Calculated properties

According to LDA, L10 NiCu [P4/mmm, no. 123] (-1% axial strain in the [110] direction) has a lattice parameter along the a axis of 2.433 Å, a c lattice constant of 3.521 Å, a crystallographic density Dx of 9.740 g/cc, a nearest-neighbor distance averaged over all atoms of 2.433 Å, a d_min(Ni–first shell) of 2.433 Å and a longest center-to-vertex distance in the Ni coordination polyhedron of 2.470 Å.